{"compound": "Ca3Cu2O4Cl2", "space_group": "I4/mmm", "method": "r²SCAN, from the optical spectrum", "plasma frequency of the conduction electrons [eV]": 3.16}